First-principles data

[GAM] RaIrPtO6 (space group P312) (remark: doubtful): volume = 16.4 Å³ per atom